molybdenum (Mo) [Im-3m], Mo-site Ge at an edge dislocation with b ∥ ⟨100⟩, b = ⟨100⟩, line direction ⟨011⟩, slip plane (011), defect spacing of 8.9 Å along the line by DFT (PBEsol) -> nearest-neighbor distance of Ge in the bulk 2.73 Å, q_Löwdin(Ge), bulk -0.47 e
hydroxylated m-HfO2(-111) slab, 2.3 OH nm⁻² terminal and 2.3 OH nm⁻² bridging, recoil ejection of Hf from the surface, kick along the outward normal to the Hf atom, which has 6 Hf-O bonds to the surface and lies 2.28 Å below the highest atom, 1.31 nm² cell at 0 K, one trajectory after a recoil of 22.24 eV, the departing fragment being the kicked atoms with any ligands that hung on them, less any that have broken away by r²SCAN molecular dynamics (remark: may be off, as the trajectory didn't conserve energy well) -> kinetic energy of the departing fragment along the surface normal at t = 109.3 fs 3.70 eV, kinetic energy of the departing fragment along the surface normal at t = 136.3 fs 2.50 eV, kinetic energy of the departing fragment along the surface normal at t = 167.8 fs 2.46 eV, kinetic energy of the departing fragment along the surface normal at t = 200.17 fs 1.94 eV, kinetic energy of the departing fragment along the surface normal at t = 234.15 fs 1.71 eV, kinetic energy of the departing fragment along the surface normal at t = 273.15 fs 1.40 eV
aqueous reaction Zn(OH)(H2O)2-OZn(OH)(H2O)2 + H3PO4 (Zn-O scission, cluster model of In, Ga, Zn or Sn oxide, e.g. IGZO, ITO), 3 additional explicit water molecules, 1 M etchant, pathway in which the metal first binds the incoming group by B3LYP-D4/C-PCM (remark: this method missed its lab check; the metal has fewer neighbors than in many solids, so may react far more easily than its film; the metal may hold too few waters; ωB97M-V's barriers on metals are below measured ones; forms with a further bridge, which can be much lower, were left out) -> ΔG at 25 °C from the lower to the upper of the two points defining the ωB97M-V barrier 28.8 kJ/mol
gas-phase protolysis Ni(CH2CHCH2)Cp + HBr → Ni(CH2CHCH2)Br + CpH by PBE0-D3(BJ)//ωB97X-D3(BJ) (remark: the same calculation in ωB97M-V missed its lab check on activation energies) -> ΔH‡(298 K) relative to separated reactants on the singlet surface 30.3 kJ/mol
non-crystalline Ga-Zn oxide of metal composition Ga:Zn = 5:1, O atom (bonded to 3 Ga; 2.78 Å from the defect) at interstitial H (charge -1; as a hydroxyl; nearest metals Ga at 2.4 Å, Ga at 2.5 Å, Ga at 2.5 Å, Ga at 2.7 Å and Ga at 2.9 Å) by r2SCAN meta-GGA (remark: such values missed their lab check; a learned potential made the glass; metals trap two of the electrons; includes a lasting rearrangement of the glass) -> ¹⁷O C_Q 5.69 MHz, EFG tensor asymmetry 0.25
the aqueous cleavage of the Si-Si bond of SiH(SiH3)2-SiH3 (a cluster model of silicon) by HF, 2 further explicit waters, etchant at 1 mol/L, an alternative to the lowest path found, associative path by PBE0-D3(BJ)/SMD//B3LYP-D4 (remark: this method missed its lab check) -> overall free-energy barrier ΔG‡ (25 °C, largest climb from the reactants or any earlier minimum) 138.7 kJ/mol
scission of surface-bound RuCl2(CO)3 into surface-bound RuCl2(CO)2 and CO on Ru(0001) predosed with Zn to 15.7 atoms/nm², A = 1.02 nm² by harmonic transition-state theory on rev-vdW-DF2 (remark: this method missed its lab check on clean surfaces' barriers; may be too fast, as any rise to the separated fragments isn't counted) -> reactive sticking coefficient at 300 °C (log10) 0.0
polar Pca2_1 Hf0.5Zr0.5O2(001) slab between the (110) faces of two molybdenum electrodes shorted together, 8 cation planes thick, ordered alloy, bcc Mo strained to fit the film, abrupt single-domain model, polarization counted from cubic fluorite, with 1/2 O removed and 1/2 F added for each outermost cation at its top interface, polarized toward the top interface by TASK on r²SCAN+rVV10 geometries (remark: not checked against measurements) -> change in electron barrier height at the top interface relative to the stoichiometric interface 0.18 eV
hexagonal lanthanum(III) oxide [P-3m1], Ge–Ge complex (Ge_La–Ge_La), charge +1, spin 1/2, about C1 symmetry, nucleus: Ge with 4 O at 1.75 to 1.79 Å, part of the defect, 3.76 Å from the atom with the most spin by PBEsol on HSE06 geometries (remark: this charge is never the stable one) -> e²qQ/h of ⁷³Ge -18.9 MHz, N↑ − N↓ in the atom's Voronoi cell 0.002 electrons
a-HfO2/a-In2O3 stack, O atom (bonded to 1 H at 0.97 Å and 2 In at 2.09 to 2.18 Å; bonded to the added H; 2.7 Å into the amorphous In2O3 from the interface) at interstitial H (charge +1; 2.1 Å into the amorphous In2O3 from the interface) in a stack by HSE06 ΔSCF (remark: atoms' shifts narrowly missed their lab check; one small model of the interface) -> defect-induced shift in the O 1s binding energy of the same atom 1.85 eV
w-Al0.67Sc0.33N(0001) capacitor (Mo(110) electrodes, shorted, V = 0), 8 cation planes thick, ordered alloy with zigzag chains of the rarer cation, bcc Mo strained to fit the film, abrupt single-domain model, with 1/3 H added for each outermost cation at its top interface, at the top electrode by PBEsol with a finer k-mesh on r²SCAN+rVV10 geometries (remark: the same calculation in r2SCAN+rVV10 missed its lab check; includes any change in the interface's bonding) -> n-type Schottky barrier for P away from the electrode relative to P toward it -0.28 eV
4H-SiC [P63mc], Al on Si's site next to Be on Si's site, 4H polytype, charge -1, spin 1, on the hexagonal site of Si and the hexagonal site of Si, about C1 symmetry, nucleus: C with 3 Si at 1.85 to 1.87 Å and 1 Al at 2.01 Å, 5.46 Å from the atom with the most spin by HSE06 hybrid DFT (remark: the ground state is unsure) -> smallest-magnitude principal component of the carbon-13 HFC tensor 1.38 MHz, intermediate-magnitude principal value of the ¹³C hyperfine tensor 1.75 MHz, ¹³C hyperfine principal value A_zz (largest in magnitude) 18.8 MHz, core-polarization contribution to the ¹³C isotropic hyperfine coupling constant -6.68 MHz
wurtzite ZnO [P63mc], interstitial N, charge +1, 2 unpaired electrons, no free-carrier scattering, 1e20 defects/cm³ by PBEsol (partly with r²SCAN force constants) + T-matrix and Boltzmann transport (remark: the same calculation in r2SCAN missed its lab check on dopants that give free carriers; the defect's scattering is probably a little low; leaves out scattering by the defect's spin or reorientation; from a small supercell, whose images affect the defect strongly; the longest shear waves are probably too slow) -> average inverse relaxation time for phonon-defect scattering at 0.5 THz (force-constant change ΔK only) 0.021 ns⁻¹, average inverse relaxation time for phonon-defect scattering at 1 THz (force-constant change ΔK only) 0.28 ns⁻¹
gaseous Pt(MeCp)Me2, name: dimethyl(methylcyclopentadienyl)platinum by binary-encounter-Bethe (BEB) theory on G0W0 levels//ωB97X-D3(BJ) (remark: not checked against measurements) -> σ_max (total electron-impact ionization) 29.8 Å², electron energy at the ionization cross section maximum 70 eV
single Ga atom on freestanding 1T-HfSe2 monolayer with two Se vacancies at nearest sites on opposite faces by HSE06+rVV10 on r²SCAN+rVV10 geometries (remark: not checked against measurements; may not be converged; the empty opening is metastable; assumes that the spin changes freely; leaving the opening costs more) -> trans-sheet penetration energy barrier measured from the as-landed position 0.09 eV
an O vacancy in amorphous InGaZnO4, mean over 4 sites with 2 In + 1 Zn around the O site, Fermi level at the conduction band minimum, against ½O2 by HSE06 hybrid DFT (remark: a learned potential made the glass; not checked against measurements) -> ΔE_f (charge +2) 2.83 eV
hydroxylated (-111) surface of monoclinic ZrO2 with 4.5 bridging OH groups per nm², N atom (in C10H31N5Ta; bonded to 2 C and Ta; one of 4 alike) of reacted Ta(NMe2)5 (turned into C10H31N5Ta (with H from the slab, on O)), areal coverage of 0.75 per square nanometer by HSE06 ΔSCF on r²SCAN+rVV10 geometries (remark: its lab check passed, but had no case like this; other products may be lower) -> N 1s BE (vs. E_vac of the adsorbate-free surface, one-point calibration to experiment) 402.58 eV
LaF3 surface with (0001) orientation, ligand transfer F* + GaCl3 → Cl* + GaFCl2, which hands Cl to a top La atom (originally bonded to 9 F), cell area 1.33 nm² by transition-state theory on HSE06-D3(BJ)//r²SCAN+rVV10 (remark: r2SCAN+rVV10 missed its lab check on barriers; a higher saddle may lie on the way; a lower path may exist; the products lie above the transition state) -> log10 of the rate constant (s⁻¹) from the adsorbed state at 150 °C -1.2, log10 of the rate constant (s⁻¹) from the adsorbed state at 250 °C 1.4, log10 of the rate constant (s⁻¹) from the adsorbed state at 350 °C 3.1
c-indium sesquioxide, Sn–vacancy complex (Sn_In–V_In), on In bonded to 6 O at 2.18 Å on average and In bonded to 6 O at 2.19 Å on average, magnetization 1 μB per cell at charge +1 and 0 μB per cell at charge 0 by HISS (remark: one charge is never the lowest (negative U); this method missed its lab check) -> ε(0/+1) − E_v 2.39 eV, E_c − ε(0/+1) 1.16 eV
SnCl4 + SiF4 → SnCl3F + SiClF3 ligand-exchange transition state in the gas phase, S = 0 pathway by ωB97X-D3(BJ) -> d(Sn–Cl) of the breaking bond 2.56 Å, Mayer bond order of the scissile tin–chlorine bond 0.54, d(Si–F) of the breaking bond 1.86 Å, Mayer bond order of the scissile silicon–fluorine bond 0.60, Sn···F separation in the nascent bond 2.08 Å, BO_Mayer(Sn–F) of the forming bond 0.41
a-InGaZnO (In:Ga:Zn = 1:3:6), In atom (neighbours O at 2.06, 2.08, 2.11, 2.12 and 2.23 Å; nearest metal Zn at 3.19 Å), defect-free, melt-quenched sample 5 by r²SCAN ΔSCF (remark: not checked against measurements; a learned potential made the glass) -> XPS chemical shift ΔE_b of the In 3d level relative to its mean in the defect-free film -0.01 eV
gaseous YCl2(NHtBu), name: (tert-butylamido)dichloroyttrium by ωB97M-V//ωB97X-D3(BJ) -> ΔE_relax (cation, neutral geometry → rearranged cation geometry) -0.77 eV, E(anion, optimized) − E(anion, neutral geometry) -0.12 eV
aqueous cleavage of the Si-O bond of Si(CH3)(OH)2-OSiH3 (a cluster model of a low-k organosilicate) by water (helped by acetic acid), associative attack at 1 molar etchant, with 3 more water molecules included explicitly by ωB97M-V/SMD//B3LYP-D4 (remark: this method missed its lab check) -> relative electronic energy of the pre-reactive complex (separated reactants set to zero) -47.9 kJ/mol, electronic energy change from the separated reactants to the first transition state (forming the Si-O bond) 3.7 kJ/mol, adduct-intermediate electronic energy measured from the reactants at infinite separation -0.8 kJ/mol, electronic energy at the second saddle point (breaking Si···O bond, 2 transfers of H) with the separated reactants taken as zero 37.6 kJ/mol, electronic energy of the product complex relative to the isolated reactants -37.5 kJ/mol
gaseous ZrCp(NMe2), name: (cyclopentadienyl)(dimethylamido)zirconium by binary-encounter-Bethe (BEB) theory on G0W0 levels//ωB97X-D3(BJ) (remark: not checked against measurements) -> electron-impact TICS at 50 eV 27.3 Å², electron-impact TICS at 70 eV 28.1 Å², electron-impact TICS at 100 eV 26.8 Å², electron-impact TICS at 200 eV 20.8 Å², electron-impact TICS at 500 eV 12.0 Å², electron-impact TICS at 1000 eV 7.21 Å²
amorphous In-Ga-Zn oxide (In:Ga:Zn = 1:1:4), O atom (neighbours Zn at 1.96 Å (which has 4 O), Zn at 2.04 Å (4 O), Zn at 2.05 Å (4 O), In at 2.14 Å (5 O); 2.43 Å from the defect) at an O vacancy (charge +2; the missing O was bonded to 1 In and 3 Zn; nearest metals Zn at 1.8 Å, Zn at 2.0 Å, Zn at 2.2 Å, In at 2.4 Å and Ga at 3.5 Å) by LAK with a full core hole on r²SCAN geometries (remark: such values missed their lab check; a learned potential made the glass) -> E_onset(with defect) − E_onset(without defect) for the same atom's O K-edge absorption -0.30 eV, defect-induced shift of the same atom's O K-edge absorption centroid -0.01 eV
GaAs(110), with one OH on each top Ga and one H on each top As, reaction O-H* + InMe3 → O-InMe2* + CH4 (first ligand exchange), 1.35 nm² cell by transition-state theory on ωB97M-V//r²SCAN+rVV10 (remark: r2SCAN+rVV10 missed its lab check on barriers) -> log10 r (r in s⁻¹ per free site), from the gas phase at 1 Torr and 100 °C 1.8, log10 r (r in s⁻¹ per free site), from the gas phase at 1 Torr and 200 °C 1.1, log10 r (r in s⁻¹ per free site), from the gas phase at 1 Torr and 300 °C 0.7, log10 r (r in s⁻¹ per free site), from the gas phase at 1 Torr and 400 °C 0.4, log10 of the rate constant in s⁻¹ from the adsorbed state at 100 °C 2.3, log10 of the rate constant in s⁻¹ from the adsorbed state at 200 °C 4.6
amorphous-phase GeSe, reaction Ge-Ge + HCl → Ge-Cl + H-Ge of one molecule with one Ge-Ge bond, at one 2.59 Å bond picked for a low product, with the attacked Ge bonded to 2 Se and 1 Ge, and the leaving Ge to 3 Se and 1 Ge at angles of 107°, 116° and 122° to the bond, in the product by r²SCAN+rVV10 (remark: a learned potential made the glass; the molecule splits at another bond first) -> Bader charge on the attacked Ge atom 0.82 e, leaving Ge Bader charge 1.07 e, net Bader charge on the reacting molecule's Cl -0.60 e, AIM charge on the hydrogen atom being transferred -0.28 e
an extra Ni atom in amorphous Al3O3N, charge -1, Fermi level at mid-gap, mean over cells' lowest sites by DD-PBE0 on r²SCAN geometries (remark: not checked against measurements; a learned potential made the glass) -> solution energy relative to a free Ni atom 0.55 eV
OsAl [Pm-3m], Ga on Al's site, rich limits set by the pure elements or spontaneous vacancies, ignoring other compounds by optB86b-vdW on r²SCAN geometries (remark: not checked against measurements) -> Ga impurity formation energy in the Os-rich limit, referenced to bulk Ga 0.21 eV, Ga impurity formation energy in the Al-rich limit, referenced to bulk Ga 0.95 eV
cubic Sc2O3 [Ia-3], Si on O's site by r2SCAN meta-GGA -> no. of unpaired electrons for defect charge +6 0.0, no. of unpaired electrons for defect charge +4 0.0, no. of unpaired electrons for defect charge +3 1, no. of unpaired electrons for defect charge 0 0.0, no. of unpaired electrons for defect charge -1 1, no. of unpaired electrons for defect charge -2 0.0
β-ZrF4 (100) surface, ligand transfer F* + SiCl(CH3)3 → Cl* + SiF(CH3)3, which hands Cl to a top Zr atom (originally bonded to 6 F), cell area 1.54 nm² by r²SCAN+rVV10 (remark: this method missed its lab check on barriers; a lower path may exist; a more strongly bound state lies off this path) -> maximum energy climb along the path through desorption, from any state to a later one 1.00 eV
beta-silicon nitride, vacancy–H complex (V_N–H_i), nitrogen site having 3 silicon neighbours, mean distance 1.74 Å, excess of spin-up over spin-down worth 0 μB at charge 0 and 1 μB at charge -1, charge 0 relaxed to a metastable form by HSE06 hybrid DFT (remark: one charge is never the lowest (negative U); one vibration describes it poorly; such barriers missed their lab check, and real ones can be far lower) -> Marcus electron-capture barrier, q = 0 0.03 eV, hole capture barrier from Marcus theory (initial charge state -1) 1.04 eV